Calculated properties

crystal & space group & case & theory & remark & result \\
\hline
CoAl & Pm-3m & P trapped at a vacancy of Co, P next to 8 Al and 6 Co & r²SCAN & run without spin, though r2SCAN would give the crystal moments & P LVM energy (lowest of 3 modes, fixed host) 32 meV; intermediate ħω of the three localized P modes in a rigid host lattice 32 meV; energy of the highest of the three local vibrational modes of P in a frozen host lattice 32 meV \\
Co & Fm-3m & P migration by the interstitial mechanism, ferromagnetic, at the highest saddle for diffusion in three dimensions, P next to 6 Co, host Co displaced off the lattice sites & RPBE & - & ħω of P (softer of two modes perpendicular to the path, fixed host) 34 meV; higher vibrational energy ħω of P perpendicular to the migration path (host atoms fixed) 69 meV \\